Computed values

- SnAl₂O₅ (space group Cmcm, orthorhombic): DFT-PBEsol atomic volume 11 Å^3/atom
- LaSe2 (space group Immm), +0.75% biaxial strain in the (010) plane: BLYP atomic volume 32 Å^3/atom
- HfSSe (space group Pnma, orthorhombic): PET-OMAD-S (machine-learned potential) atomic volume 20 Å^3/atom
- In₄AuCuSc₆ (space group I4/mmm, tetragonal), biaxially strained by -3% in the (001) plane: DFT-PBEsol atomic volume 20 Å^3/atom